We ran r²SCAN on an O atom (bonded to 1 In, 1 Ga and 2 Zn; 2.55 Å from the defect) at an O vacancy (charge +2; the missing O was bonded to 2 Ga and 2 Zn; nearest metals Ga at 2.1 Å, Zn at 2.2 Å, Zn at 2.3 Å, Ga at 2.4 Å and In at 3.4 Å) in amorphous InGaZnO4 (cooled at 3 K/ps) (remark: not checked against measurements; a learned potential made the glass; without the cell's charged background, about 0.2 eV higher per unit of positive charge; with the core hole its sign may differ) and found that its O 1s BE shift (initial state only) vs. mean O BE of the defect-free film is 0.86 eV and its ΔE$_B$(O 1s, initial state) with respect to the same site in the defect-free cell is 0.80 eV.
We ran r²SCAN on the recoil ejection of HfCl4 from the surface of initially bare amorphous HfO$_2$, with O replaced by 2 Cl at 7.5 per nm² (HfCl$_4$ incl. shared ligands, outward surface-normal kick, 2 Hf-Cl, 1 Cl-Hf surface bonds, Hf 1.39 Å below the top atom, 1.19 nm² cell, 0 K) (remark: not checked against measurements; a learned potential made the glass) and found that its energy cost of removing a neutral HfCl$_4$ group with both fragment and surface held rigid is 3.85 eV.